Compound & Symmetry & Functional & ΔE$_f$ [eV per atom] \\
\hline
ordered Mg$_{0.5}$Cd$_{0.5}$Te$_{0.75}$Se$_{0.25}$ & No. 5 & r2SCAN+rVV10 & -0.84 \\
LaOSn & No. 129 & PBEsol & -2.23 \\
Ag$_5$Mg$_2$Sn & No. 123 & r²SCAN & -0.11 \\
AlIrZr & No. 38 & r²SCAN & -0.90 \\